Formula, System, Method, Remark, Mean length of the stretching bonds [Å]
α-cristobalite SiO2(101) with 4.9 single silanols per nm², "band of the Si-O stretch of O bonded to Hf and Si (mixed with the bend of OH bonded to Hf and Si; one mode per cell) at the reacting site after the step O-HfCl3* + Me2NNH2 → O-HfCl2(NHNMe2)* + HCl (earlier: HfCl4 binds at O-H and loses Cl as HCl), 1.6 nm² cell", GGA-PBEsol, the product may have lower forms, 1.616